{"formula": "reaction AlH3(N(CH3)3)* → AlH3* + N(CH3)3* on Al-terminated Al3Ti(110) precovered with 15.0 F per nm²", "case": "periodic surface cell of 1.4 square nanometres", "xc": "harmonic transition-state theory on RPBE//rev-vdW-DF2", "remark": "the surface itself rearranges; the layer rearranges into a lower form than its reference; an adsorbed state may be short-lived; it may split as it lands; counts from the reactant's rearranged layer; may include a further rebuilding of the surface; may be too fast, as any rise to the separated fragments isn't counted", "decadic logarithm of the forward rate coefficient in s⁻¹ at 200 °C": -4.2, "decadic logarithm of the forward rate coefficient in s⁻¹ at 300 °C": -1.2, "decadic logarithm of the forward rate coefficient in s⁻¹ at 400 °C": 0.8}
{"formula": "reaction Ru(C6H6)(chd)* → Ru(C6H6)* + chd* on Al-terminated RuAl(100) precovered with 1.2 chd per nm²", "case": "1.61 nm² cell, chd: 1,3-cyclohexadiene", "xc": "optB88-vdW//rev-vdW-DF2", "remark": "the same calculation in rev-vdW-DF2 missed its lab check on clean surfaces' barriers; no saddle, and the path may rise further", "barrier along the proposed path, relative to the adsorbed reactant [eV]": 3.07, "E_max(proposed path) − E(gas-phase reactant) [eV]": 2.13}
{"formula": "interstitial H near the interface of SiO2 on the polar faces of GaN", "case": "1.8 Å into the amorphous SiO2 from interface 1, the Ga face, (0001), of GaN against SiO2, bonded to 1 O at charge +1, bonded to 1 Ga at charge -1", "xc": "TASK", "remark": "one site in one model; shallow levels aren't counted", "equilibrium trap charge state with the Fermi level at Ev of GaN [e]": 1, "stable charge state at the CBM of GaN [e]": -1}
{"formula": "bare Ti(0001) surface", "case": "ordered monolayer of the carboxylic acid C11H5F17O2 (R-COOH → RCOO* + ½ H2, R = 1H,1H,2H,2H-perfluorodecyl)", "xc": "rev-vdW-DF2", "remark": "not checked against measurements; r2SCAN+rVV10's magnetism here may be an artefact; a small difference, which magnifies errors; at one density or more, a carboxylate has bent over, and binds through its carbon too; at one density or more, without spin, though the layer may be magnetic", "differential reaction energy per molecule from 2.25 to 2.69 molecules/nm² (negative = favorable) [eV]": -5.7, "differential reaction energy per molecule from 2.69 to 3.37 molecules/nm² (negative = favorable) [eV]": -5.4}